Simulation summary

[PW91] Br8CdHg2Mg, two-dimensional (2D) nanosheet (remark: doubtful: it includes the strain energy of another functional's geometry): enthalpy of mixing from the two-dimensional end members CdHgBr4 and MgHgBr4 of the same structure type = 0.961 meV atom⁻¹